DFT results

compound & space group & theory & result \\
\hline
Cs2H4AsPO8 & C2 & MGGAC & CBM effective mass 0.58 m_0 \\
In7N2P3As2 & Cm & GGA-PBEsol & G_Hill 32.01 GPa; E_VRH 83.95 GPa; Hill-averaged Poisson ratio 0.311; estimated Vickers hardness (empirical correlation) 4.834 GPa \\